[PBE+D3] Si3GeO8 (C2) (remark: doubtful: it includes the strain energy of another functional's geometry): mixing energy relative to SiO2 and GeO2 in the P41212 structure = 6.568 meV atom⁻¹